Ni3GaTe2 (space group P63/mmc, #194) by r2SCAN meta-GGA → volume per atom 18.7 Å³/atom
ordered In2Te3.5Se1.5 (space group Pm, #6) by r²SCAN+rVV10 → theoretical density 5.78 g cm⁻³, energy relative to competing phases 12 meV atom⁻¹, cohesive energy 2.97 eV atom⁻¹
LuS2 (space group P-1, #2), temperature: 300 by Boltzmann equation in PET-MAD, on a structure that the potential relaxed and DFT didn't → wave-like tunneling fraction of κ_L at 300 K from the Boltzmann transport equation with a machine learning potential 1.97 %, four-phonon scattering rate normalized to the total rate for heat-carrying phonons at 300 K (BTE with MLP force constants) 5.7 %, Λ at κ_cum/κ_L = 0.5 (MLP-based phonon BTE, 300 K) 34.1 nm, BTE-calculated a-axis lattice thermal conductivity κ_L at T = 300 K using a machine learning potential (MLP) 4.84 W/(m·K), BTE-calculated LTC along the b axis at 300 K using a machine-learning force field (MLFF) 4.89 W/(m·K), lattice contribution to the c-axis thermal conductivity at 300 K from Boltzmann transport theory with a machine learning potential (MLP) 3.59 W/(m·K)
KZnCrO4F (space group C2/c) by r2SCAN meta-GGA → theoretical density 3.60 g cm⁻³, energy relative to competing phases 0 meV atom⁻¹, cohesive energy 4.36 eV atom⁻¹
LiGeNbO5 (space group Pnma) by r²SCAN+rVV10 → theoretical density 4.32 g cm⁻³, energy relative to competing phases 28 meV atom⁻¹, cohesive energy 5.79 eV atom⁻¹
SnBi8Se (space group Imm2, #44) by r²SCAN+rVV10 → volume per atom 34.1 Å³/atom
BaSr6PbBe4Ti7O26 (space group Cm, #8) by r2SCAN meta-GGA → energy relative to competing phases 48 meV atom⁻¹
LaCdPO (space group P4/nmm, #129) by r2SCAN meta-GGA → volume per atom 19.9 Å³/atom
SrCaLuInTe4 (space group P2/m, #10), temperature: 300 by r2SCAN meta-GGA → lattice thermal conductivity along the c axis at 300 K (BTE, r2SCAN) 1.65 W/(m·K)
chalcopyrite ZnGeN2, temperature: 300 by Boltzmann equation in r²SCAN+rVV10 → mean phonon thermal conductivity κ_ph at 300 K calculated using r2SCAN with van der Waals corrections 68.1 W/(m·K), smallest eigenvalue of the κ_L tensor at 300 K (r2SCAN-BTE) 65.37 W/(m·K), ratio of maximum to minimum directional lattice thermal conductivity at 300 K from the Boltzmann transport equation with the r2SCAN functional 1.12, mean phonon Γ/ω at 300 K (r2SCAN BTE) 0.60 %, fractional contribution of intermode tunnelling to κ_ph at T = 300 K from the phonon Boltzmann equation in r2SCAN 0.00 %
BiInO2 (space group Cmcm, #63) by r²SCAN+rVV10, with independent particles → k_film(193 nm) 1.02, n_film(193 nm) 1.50
Pd2Cu11Zn7 (space group Pmmm, #47), (100) facet by r2SCAN meta-GGA → vacuum work function 4.46 eV
Sc2Pt3Si2 (space group Pbam, #55) by r2SCAN meta-GGA → theoretical density 10.82 g cm⁻³, energy relative to competing phases -35 meV atom⁻¹, cohesive energy 6.19 eV atom⁻¹, DOS(E_F) 0.17 per eV per atom
Ag2AlBTe4 (space group I-4, #82) by HSE06 hybrid DFT → computed electronic band gap 2.04 eV
InGa2Al2Sb5 (space group C2, #5), (20-1) facet by r2SCAN meta-GGA → E_surf 0.57 J/m^2
InAlP2 (space group P-4m2), (100) surface by r²SCAN+rVV10 → E_surf 1.00 J/m^2
Sc8O (space group P-3m1, #164) by r2SCAN meta-GGA → bulk modulus K 68 GPa
Ca2Cu9Au (space group Cmmm, #65) by r2SCAN meta-GGA → computed electronic band gap 0.00 eV
MgCo(CO3)2 (space group R-3, #148) by r²SCAN+U (remark: the magnetic order is undecided) → net spin moment 0.30 μ_B/atom
ordered ScIn0.5Al2.5 (space group P4/mmm, #123), spin-orbit: if heavy by r2SCAN meta-GGA → line resistivity at 8 nm linewidth and 300 K (square cross-section, r2SCAN with any spin-orbit coupling correction) 27.4 uOhm cm, phonon-limited resistivity–density product at 300 K 32.3 μΩ cm g/cm³
VO2 (space group P42nm, #102) by r2SCAN meta-GGA → theoretical density 4.71 g cm⁻³, energy relative to competing phases 9 meV atom⁻¹, cohesive energy 6.08 eV atom⁻¹, DOS(E_F) 0.31 per eV per atom [measured: VO2 (monoclinic, P21/c): cohesive energy 5.9241 eV per atom (0 K); VO2 (P21/c): density 4.65 g/cm³ (specific gravity)]
As5Te4 (space group P-3m1, #164) by r²SCAN, from the Fermi surface → r2SCAN mean plasma frequency ω_p 6.18 eV
ordered BeSe0.5S0.5 (space group P-4m2, #115) by HSE06 hybrid DFT → computed smallest direct gap 3.63 eV, computed band gap with SOC 3.29 eV
NaBiNb4O4F16 (space group C2) by r²SCANh → net spin moment 0.00 μ_B/atom
LiMnCrO4 (space group P4122, #91) by r²SCAN+U → bulk modulus K 143 GPa
Cs3AsTe4 (space group Pnma, #62), (120) facet by r2SCAN meta-GGA → E_surf 0.18 J/m^2
Sc2AlB6 (space group P6/mmm, #191) by r2SCAN meta-GGA → shear modulus G 180 GPa, Young's modulus E 415 GPa
CrSi2-type NbGe2, (11-20) facet by r2SCAN meta-GGA → E_surf 1.62 J/m^2
Cu4Mo5O17 (space group P-1, #2) by r2SCAN meta-GGA → theoretical density 5.35 g cm⁻³, energy relative to competing phases 1 meV atom⁻¹, cohesive energy 5.26 eV atom⁻¹
Ga3Hf4N4Cl4 (space group P-1) by r²SCAN+rVV10 → ΔH_f -1.70 eV atom⁻¹
TlPb2LaSnSe4S (space group R3m), gap: HSE06, wavelength: 365, period: 100, width: 30, height: 100 by r²SCAN with the gap of HSE06, with independent particles → n_film(365 nm) 4.02, k_film(365 nm) 2.55
open-framework Si (Si24) (space group Cmcm, #63) by r2SCAN meta-GGA → ΔH_f 0.05 eV atom⁻¹